First-principles data

We ran HSE06 on the (100) surface of NbGeAs [P4/nmm] (slab thickness = 5.3 Å) (remark: doubtful: it includes the strain energy of another functional's geometry) and found that its surface formation energy is 1.9 J/m^2. We ran WC on the (001) surface of intermetallic Ca$_{3}$Y [P4/nmm] (slab thickness = 21.5 Å) (remark: doubtful: it includes the strain energy of another functional's geometry) and found that its surface formation energy is 0.7 J/m^2. We ran SevenNet-l3i5 (machine-learned potential) on the (110) surface of Pd8Sn [I4/mmm] (17.6 Å film) and found that its surface formation energy is 1.4 J/m^2. When the (100) surface of Ga4GeSb2Te [I-42m] (9.0 Å film) is calculated with r2SCAN, the surface formation energy is 0.8 J/m^2. When the (110) surface of Y2CuGa [Fm-3m] (7.4 Å film) is calculated with LDA (remark: doubtful: it includes the strain energy of another functional's geometry), the surface formation energy is 1.2 J/m^2. We ran r2SCAN on the (11$\bar{2}$0) surface of iridium trifluoride [R$\bar{3}$c] (slab thickness = 7.4 Å) and found that its surface formation energy is 1.4 J/m^2. We ran PET-MAD-S 1.6 (machine-learned potential) on the (010) surface of Hf$_{6}$CN$_{5}$ [Cmmm] (slab thickness = 20.4 Å) and found that its surface formation energy is 1.4 J/m^2. When the (0001) surface of Ta2W [P-3m1] (8.5 Å film) is calculated with r2SCAN+SOC, the surface formation energy is 3.0 J/m^2. We ran r2SCAN on the (100) surface of lanthanum rhodium nickel phosphide (LaRhNiP$_{2}$) [P4/nmm] (slab thickness = 6.1 Å) and found that its surface formation energy is 1.2 J/m^2. We ran LDA on the (010) surface of Ca2N2S [C2/c] (7.7 Å film) (remark: doubtful: it includes the strain energy of another functional's geometry) and found that its surface formation energy is 0.8 J/m^2. We ran r2SCAN on the (010) surface of In$_{3}$GaPAs$_{3}$ [Cm] (slab thickness = 6.3 Å) and found that its surface formation energy is 0.6 J/m^2. We ran PBEsol on the (110) surface of Ir$_{3}$Se$_{2}$Te$_{4}$ [C2/m] (slab thickness = 15.4 Å) and found that its surface formation energy is 1.3 J/m^2.